According to r²SCAN, half-Heusler HfCoBi has a heat of formation of -0.32 eV/atom.

At the r²SCAN level, K4MgW3O12 (P-1, #2) shows an E_coh (SOC) of 5.55 eV/atom.

According to r2SCAN+rVV10, TlAg3HfS4 (P-43m) has an energy above the ground-state hull of 91 meV atom⁻¹, a cohesive energy (E_coh) of 4.08 eV/atom, a density ρ of 5.77 g/cc and a SOC-corrected formation energy of -0.635 eV/atom.

According to r2SCAN+rVV10, C3H7CdCl2NO2 (Pna21, #33) has a hole effective mass along c of 0.84 m₀ and an a-axis hole effective mass of 2.9 m₀.

At the r2SCAN shifted to the HSE06 gap level, SrCeF6 (Fm-3m) shows a direct absorption edge (α = 10 μm⁻¹) of 5.88 eV, a linear absorption coefficient (direct transitions, 589 nm) of 0.00 per μm and an ideal solar cell efficiency for a 0.5 μm thick absorber with direct absorption only of 0.0 %.

According to r2SCAN+rVV10, ordered Ba0.5Ca2.5As2 (C2/m, #12) has a bulk modulus B of 23.9 GPa.

At the r²SCAN level, HfZnPN (R-3m, #166) shows a heat of formation of -1.08 eV/atom.

At the r2SCAN+U+rVV10 level, V2WBr12 (C2/m, #12) shows an avg. Bader vol. (V) of 10.2 Å3, an avg. Bader vol. (W) of 12.4 Å3 and an avg. Bader vol. (Br) of 32.9 Å3.

At the r²SCAN level, PdTeSe (P21/m, #11) shows an unscreened Drude plasma frequency ħω_p of 4.45 eV, a lowest bare plasma energy over all polarisations of 3.69 eV, a lowest plasmon energy of 18.50 eV, a plasmonic quality factor −ε_1/ε_2 at 633 nm of 0.47, a solar energy absorption of an opaque layer of 31 % and a daylight transmission at 10 nm thickness of 21 %.

At the r²SCAN level, HfMn4Ga (F-43m, #216) shows a largest magnetic moment from the spin density integrated over an atomic sphere of 2.72 Bohr magnetons and an energy difference E_non-AM − E_AM between the most stable non-altermagnetic and altermagnetic orders of -95 meV per magnetic atom.

At the r²SCAN level, IrPdAl2 (Fm-3m) shows a CIE L* of 76, a CIELAB a* (+ red, − green) of 9, a CIE 1976 b* coordinate of 18 and a C*_ab of 20.

According to r²SCAN, LiGeTaO5 (P21/c, #14) has an elastic stiffness constant C11 of 225 GPa, an elastic stiffness constant C12 of 49.6 GPa, an elastic stiffness constant C13 of 109 GPa, an elastic stiffness constant C22 of 171 GPa, an elastic stiffness constant C23 of 78.6 GPa and an elastic stiffness constant C33 of 198 GPa.

According to r2SCAN+U, EuSi7N10 (Pc, #7) has a mean combined spin moment of each Eu atom and the polarization it induces of 7 Bohr magnetons.

According to r2SCAN + SOC, Sr(HF2)F (P21/c, #14) has a valence-band spin splitting Δ_v of 0.00 meV, a coefficient α of the SOC-induced valence-band spin splitting of 0.00 eV Å, an energy separation of the spin-split conduction bands of 0.00 meV and a conduction band spin splitting parameter α_c of 0.00 eV Å.

At the r²SCAN level, BaCa2LaAu (P4/mmm, #123) shows a d_NN(La–Au) of 2.92 Å, a d_NN(Ca–Au) of 2.98 Å and a d_NN(Ba–Ca) of 4.17 Å.

According to r²SCAN, La5RuSn2 (Pbam, #55) has an absorptive part of the interband relative permittivity at 0.5 eV of 40, an absorptive part of the interband relative permittivity at 0.75 eV of 25, an absorptive part of the interband relative permittivity at 1 eV of 26, an absorptive part of the interband relative permittivity at 1.25 eV of 22, an absorptive part of the interband relative permittivity at 1.5 eV of 21 and an absorptive part of the interband relative permittivity at 2 eV of 18.